{"formula": "AlGaTe₂", "sg": "#140", "xc": "DFT (LDA)", "remark": "doubtful: the gap is so narrow that the bands may be crossed or inverted", "calculated smallest valence-to-conduction band gap at the same k-point [eV]": 0.034}